compound	case	method	remark	reaction energy from separated reactants to separated products [eV]
N dangling bond (backed by two Si) near the interface of Si3N4 on the polar faces of Al0.25Ga0.75N	2.7 Å into the amorphous Si3N4 from interface 1, the metal face, (0001), of Al0.25Ga0.75N against Si3N4, total charge 0, reaction: N• + H2 → N-H + H	HSE06	one path at one site in one model; the dangling bond's spin starts on another atom; not checked against measurements	-0.29